Computed values

post-perovskite MgGeO3 (space group Cmcm), +1% biaxial strain in the (001) plane by HSE06+BSE -> real part of the complex refractive index at 589 nm with excitonic effects 2.010; vs observed: unstrained MgGeO3 (phase not stated): refractive index 1.755 (at 589 nm, middle principal value)
Hf6CoSe2 (space group P-62m) by r²SCAN+rVV10 -> heat of formation -0.67 eV per atom
KTaO3 (space group Pm-3m), +1% biaxial strain in the (110) plane by LMBJ -> me* 0.55 m0; vs observed: unstrained KTaO3 (perovskite, Pm-3m): electron mass 0.8 m_e (density-of-states, Seebeck coefficient)
C34H54Se2 (space group P-1) by r²SCAN+D3(BJ) (remark: doubtful: the cell isn't fully relaxed) -> mean atomic volume 8.2 Å³ per atom